- Zr4AuInN2 in P-6m2: DFT-HSE06 density of states within about 0.2 eV of the Fermi level 0.327 states/eV per atom
- W3Si4 in I4/mmm, No. 139, +2.25% shear, axes [110] and [001]: DFT-r2SCAN mean distance to the nearest neighbour 2.559 Å, shortest distance from Si to its first shell of neighbours 2.543 Å, longest distance from Si to its first shell of neighbours 3.182 Å
- Sr2RhAg in P4/mmm, No. 123: DFT-PBEsol bulk modulus 44 GPa
- Sn3PtS6Se2 in P3m1, No. 156: r2SCAN+D3(BJ) mean electron mass 0.53 electron masses